Calculated properties

At the PET-MAD-S 1.6+D3(BJ) (machine-learned potential) level, HfS3 (space group P21/m) shows a bulk modulus of 40 GPa.